r²SCAN+rVV10 predicts that a surface Si atom (bonded to 3 Co and 2 Si, and to Al of the adsorbate; level with the adsorbate-free surface's top heavy atom; one of 3 alike) beside reacted AlHMe2 (split into CH3Al (on Co and Si), H (on Co and Si) and CH3 (on Si)) on pristine CoSi₂(111) terminated by a complete Si–Co–Si triple layer (coverage 0.91 per nm²) (remark: other products may be lower) has a smallest bonded Si–Co distance of 2.18 Å, a Si-Co bond length (max) of 2.27 Å, a shortest Si–Si bond length of 2.51 Å, a Si-Si bond length (max) of 2.58 Å and a Si–Al(ads) bond length of 2.57 Å.